First-principles data

SnSiO4 (P2, no. 3) by DFT-PBE → unit-cell parameter a 5.922 Å, cell parameter along the b axis 5.252 Å, c-axis length 9.055 Å, crystallographic density D_x 3.730 g/cm3, nearest-neighbor distance averaged over all atoms 1.726 Å, β (conventional cell) 91.56 degrees
Li2RhPtGa4 (R-3m), Sn substituting for Ga (14-fold site), under +2% of biaxial strain in the (0001) plane ({111} on the underlying cubic axes), 1 in 16 by DFT-PBE → unit-cell parameter a 4.428 Å, c-axis length 21.20 Å, average nearest-neighbor distance at the 14-coordinate dopant site 2.920 Å, atomic volume change ΔΩ/Ω_0 0.792 %
SbTe2I (Pmma, no. 51) by DFT-PBEsol → unit-cell parameter a 11.56 Å, cell parameter along the b axis 4.256 Å, c-axis length 5.663 Å, crystallographic density D_x 6.005 g/cm3, nearest-neighbor distance averaged over all atoms 2.888 Å, minimum distance between any two atoms 2.746 Å
PtNiSi (F-43m), Cu substituting for Pt, 1 in 8 by DFT-PBEsol → unit-cell parameter a 5.465 Å, average nearest-neighbor distance at the 4-coordinate dopant site 2.347 Å, atomic volume change ΔΩ/Ω_0 -0.747 %
Fe4Co (I4/m) by DFT-PBE → unit-cell parameter a 6.373 Å, c-axis length 2.848 Å, crystallographic density D_x 8.105 g/cm3, nearest-neighbor distance averaged over all atoms 2.459 Å, minimum distance between any two atoms 2.459 Å
ThNi2Ge2 (I4/mmm, no. 139), Sb dopant on a Ge site, 1 in every 10, with +0.75% equibiaxial strain parallel to (001) in the ordered crystal's frame by DFT-PBEsol → unit-cell parameter a 4.165 Å, c-axis length 9.643 Å, average nearest-neighbor distance at the 5-coordinate dopant site 2.585 Å, atomic volume change ΔΩ/Ω_0 1.266 %
GeHf5N8 (Pm, no. 6), C dopant on a N site (site 4 of 8), x_C = 12.5% by DFT-PBEsol → unit-cell parameter a 8.044 Å, cell parameter along the b axis 3.522 Å, c-axis length 8.415 Å, average nearest-neighbor distance at the 3-coordinate dopant site 2.097 Å, atomic volume change ΔΩ/Ω_0 2.013 %
SnSi3C4 (Amm2, no. 38) by DFT-PBE → unit-cell parameter a 3.222 Å, cell parameter along the b axis 6.463 Å, c-axis length 9.143 Å, crystallographic density D_x 4.379 g/cm3, nearest-neighbor distance averaged over all atoms 1.928 Å, average distance between C and its 4 nearest neighbours 1.980 Å
LiFeP (P4/nmm, no. 129), Cu dopant on a Li site, x_Cu = 12.5% by DFT-r2SCAN → unit-cell parameter a 3.662 Å, c-axis length 5.743 Å, average nearest-neighbor distance at the 9-coordinate dopant site 2.704 Å, atomic volume change ΔΩ/Ω_0 -2.159 %
In2AlP3 (P3m1, no. 156) by DFT-PBE → unit-cell parameter a 4.100 Å, c-axis length 10.06 Å, crystallographic density D_x 3.966 g/cm3, nearest-neighbor distance averaged over all atoms 2.472 Å, minimum distance between any two atoms 2.374 Å
Ga3SeS2 (C2/m, no. 12) by PBE+D3(BJ) → unit-cell parameter a 19.00 Å, cell parameter along the b axis 3.663 Å, c-axis length 8.068 Å, crystallographic density D_x 4.313 g/cm3, nearest-neighbor distance averaged over all atoms 2.368 Å, β (conventional cell) 104.9 degrees
Ge3Si3N8 (Cc, no. 9), Bi dopant on a Ge site (site 3 of 3), 1 in every 6 substituted by DFT-PBE → unit-cell parameter a 8.198 Å, cell parameter along the b axis 14.29 Å, c-axis length 5.867 Å, average nearest-neighbor distance at the 4-coordinate dopant site 2.159 Å, atomic volume change ΔΩ/Ω_0 4.713 %